Simulation summary

r2SCAN+rVV10 run on TiMoN2 (R-3m) finished: net moment = 0.00 μB per atom
r²SCAN run on O'-form P2O5 finished: net moment = 0.00 μB per atom
PBEsol run on rhombohedral PrGaO3 (R-3c) (remark: 4f moments left out) finished: net moment = 0.00 μB per atom
PBE run on hexagonal BaCu2 (P6/mmm) finished: net moment = 0.00 μB per atom
r²SCAN run on hexagonal LiAlO2 (P6_3mc) finished: net moment = 0.00 μB per atom
r²SCAN run on trigonal LiIrSe2 (P3m1) finished: net moment = 0.00 μB per atom
r²SCAN run on orthorhombic LaNiGa2 (Cmcm) finished: net moment = 0.00 μB per atom
r²SCAN run on KNaLi4O3 (I4mm) finished: net moment = 0.00 μB per atom
r²SCAN run on PtGaAl (F-43m) finished: net moment = 0.00 μB per atom
r²SCAN run on NaCl-type LuN finished: net moment = 0.00 μB per atom
r²SCAN run on rhombohedral LiTmS2 (R-3m) (remark: 4f moments left out) finished: net moment = 0.00 μB per atom
r²SCAN run on tetragonal PrScPt (I4/mmm) (remark: 4f moments left out) finished: net moment = 0.00 μB per atom
r2SCAN+rVV10 run on KYb3Si5 (Cmcm) (remark: the magnetic order is undecided) finished: net moment = 0.00 μB per atom
r²SCAN run on LaPdGeSi2 (I4mm) finished: net moment = 0.00 μB per atom
r2SCAN+rVV10 run on Tl3VS4 (I-43m) finished: net moment = 0.00 μB per atom
r²SCAN run on Hf5Sn3H8 (P-3m1) finished: net moment = 0.00 μB per atom
r2SCAN+rVV10 run on YZnGa (P63/mmc) finished: net moment = 0.00 μB per atom
r²SCAN run on garnet-type Sr3Sc2Ge3O12 finished: net moment = 0.00 μB per atom
r2SCAN+rVV10 run on monoclinic B4O5S (P2_1/m) finished: net moment = 0.00 μB per atom
r²SCAN run on B2 YPd finished: net moment = 0.00 μB per atom
r²SCAN run on alpha-ZrSi (Pnma) finished: net moment = 0.00 μB per atom
r2SCAN+rVV10 run on monoclinic PbTi2SnO6 (C2/m) finished: net moment = 0.00 μB per atom
r²SCAN run on tetragonal ErIr2Si2 (I4/mmm) (remark: 4f moments left out) finished: net moment = 0.00 μB per atom
PBEsol run on rhombohedral Rh4Ga3Sn2 (R-3m) finished: net moment = 0.00 μB per atom
BEEF-vdW run on cubic TbAl2 (Fd-3m) (remark: 4f moments left out) finished: net moment = 0.00 μB per atom [lab value: saturation moment per atom = 2.7 μB (C15)]
r²SCAN run on orthorhombic Ni3Ga2Al (Cmcm) finished: net moment = 0.00 μB per atom
r2SCAN+rVV10 run on orthorhombic UO2Br2 (Pmna) finished: net moment = 0.00 μB per atom
r²SCAN run on cubic Nb3Ni20B6 (Fm-3m) finished: net moment = 0.00 μB per atom
r²SCAN run on monoclinic BaIn2O4 (P2_1/m) finished: net moment = 0.00 μB per atom
r²SCAN run on monoclinic MgMo2O7 (P2_1/c) finished: net moment = 0.00 μB per atom
r²SCAN run on orthorhombic Sr3SnS (Pnma) finished: net moment = 0.00 μB per atom
r2SCAN+U run on tetragonal Sr2MnO4 (I4/mmm) finished: net moment = 0.00 μB per atom